First-principles data

Formula & Symmetry & System & Functional & Remark & Result \\
\hline
Ni$_7$As$_2$Te & I4/mmm & - & r²SCAN & - & density of states within about 0.4 eV of the Fermi energy 0.699 states/eV per atom \\
SiS$_2$ (silicon(IV) sulfide) & - & Ga on the Si site in a sheet, 11.1% Ga doping & GGA-PBEsol & doubtful & total magnetization of the cell 0.500 Bohr magnetons; largest single-site spin moment (m$_{max}$) 0.035 Bohr magnetons \\
ordered Sn$_{0.125}$Ge$_{0.875}$S$_{0.25}$Se$_{0.5}$Te$_{0.25}$ & I4mm & - & r2SCANh & doubtful: it includes the strain energy of another functional's geometry & mixing energy relative to Sn$_4$SSe$_2$Te and Ge$_4$SSe$_2$Te in the P4mm structure -3.146 meV/atom \\
MoVS$_3$Te & P$\bar{6}$m2 & Re on the Mo site (next to 6 S), substitution level 1/6 & rVV10 & - & energy of substitution 1.36 eV \\
La3Pt2NiSn3 & - & (10-10) film, about 13 Å thick (on the ordered crystal's own axes) & HSE & - & theoretical energy band gap 0.00 eV \\
Fe6GaAl & P4/mmm & Ni substituting for Fe (next to 4 Al and 8 Fe), 8.33% Ni & PBEsol+DMFT & - & maximum long-time d-shell magnetic moment in the paramagnetic phase 1.834 Bohr magnetons; maximum instantaneous local moment of a d shell 2.346 Bohr magnetons \\
SrY$_3$Pd$_4$ & Cm & - & PET-MAD-S 1.6 (machine-learned potential) & - & polycrystalline shear modulus in the Voigt-Reuss-Hill approximation 24.20 GPa; Hill-averaged Young's modulus 64.76 GPa; maximum phonon frequency at Γ (simulation cell) 170.5 cm^-1; mixing energy relative to YPd and SrPd in the Cmcm structure 36.68 meV/atom; ν$_H$ 0.338; v$_L$ (polycrystal) 3.776 km s⁻¹ \\
BaPtZnIn & R3m & Fe on the Pt site, substitution level 1/8 & r2SCAN+rVV10 & - & density of states within about 0.4 eV of the Fermi energy 0.535 states/eV per atom; spin polarisation near the Fermi level -7.45 %; total magnetization of the cell 2.631 Bohr magnetons; largest single-site spin moment (m$_{max}$) 2.895 Bohr magnetons \\